## alpha-gallium nitride, (V_Ga–B_Ga) defect complex, total spin moment of 2 μB in the -1 charge state and 1 μB in the -2 charge state
HISS + one-dimensional multiphonon theory with HSE06 coupling results
remark: from an extrapolated curve; such values missed their lab check badly, and real capture can be far faster
direct multiphonon capture cross-section at 300 K (electron capture at charge -1): 2.5e-22 cm²

## monoclinic HfO2 [P21/c], interstitial H next to interstitial N, net spin 1 μB at charge +1 and 0 μB at charge 0, in a metastable form at charge +1
r2SCAN + one-dimensional multiphonon theory with HSE06 coupling results
remark: one charge is never the lowest (negative U); other routes probably dominate; such values missed their lab check badly, and real capture can be far faster
direct multiphonon capture cross-section at 300 K (electron capture at charge +1): 4.7e-23 cm²

## diamond cubic silicon, Mg_i, total spin moment of 0 μB in the +2 charge state and 1 μB in the +1 charge state
HISS + one-dimensional multiphonon theory with HSE06 coupling results
remark: depends on the cell's size; from an extrapolated curve; other routes probably dominate; such values missed their lab check badly, and real capture can be far faster
direct multiphonon capture cross-section at 300 K (electron capture at charge +2): 7.6e-22 cm²

## HZO (HfZrO4) [Pc, #7], Pt_Hf, net magnetization 0 μB (q = -2), 1 μB (q = -3), metastable geometry for q = -2
r2SCAN + one-dimensional multiphonon theory with HSE06 coupling results
remark: it has rearranged away from the named sites; one charge is never the lowest (negative U); the carrier changes its orbital on the way; from an extrapolated curve; other routes probably dominate; such values missed their lab check badly, and real capture can be far faster
direct multiphonon capture cross-section at 300 K (electron capture at charge -2): 8.5e-20 cm²

## 4H-silicon carbide, Pt_Si, at the h site of Si, total magnetic moment 2 μ_B for q = 0 and 3 μ_B for q = -1
HSE06 + one-dimensional multiphonon theory results
remark: the spin is unsure; from an extrapolated curve; other routes probably dominate; such values missed their lab check badly, and real capture can be far faster
direct multiphonon capture cross-section at 300 K (hole capture at charge -1): 1.9e-22 cm²
direct multiphonon capture cross-section at 150 K (hole capture at charge -1): 2.1e-22 cm²
direct multiphonon capture cross-section at 450 K (hole capture at charge -1): 3.6e-22 cm²
direct multiphonon capture coefficient at 300 K (hole capture at charge -1): 1.7e-15 cm³/s
activation energy of the capture cross-section near 300 K (hole capture at charge -1): 0.02 eV

## beta-silicon nitride, As_N, N site surrounded by 3 Si atoms averaging 1.74 Å away, m_tot(q = +1) = 1 μB, m_tot(q = 0) = 0 μB, q = +1 not in its ground-state configuration
r2SCAN + one-dimensional multiphonon theory with HSE06 coupling results
remark: one charge is never the lowest (negative U); from an extrapolated curve; such values missed their lab check badly, and real capture can be far faster
direct multiphonon capture cross-section at 300 K (hole capture at charge 0): 1.5e-17 cm²

## beta-gallium oxide [C2/m, #12], C_O, O site surrounded by 3 Ga atoms averaging 1.91 Å away, m_tot(q = +3) = 1 μB, m_tot(q = +2) = 0 μB, q = +3 not in its ground-state configuration
r2SCAN + one-dimensional multiphonon theory with HSE06 coupling results
remark: it has rearranged away from the named sites; one charge is never the lowest (negative U); other routes probably dominate; such values missed their lab check badly, and real capture can be far faster
direct multiphonon capture cross-section at 300 K (electron capture at charge +3): 6.6e-16 cm²

## alpha-quartz silica [P3_221, #154], Sb_Si, total spin moment of 0 μB in the +1 charge state and 1 μB in the 0 charge state
r2SCAN + one-dimensional multiphonon theory with HSE06 coupling results
remark: one vibration describes it poorly; depends on where the coupling is taken; such values missed their lab check badly, and real capture can be far faster
direct multiphonon capture cross-section at 300 K (hole capture at charge 0): 1.5e-16 cm²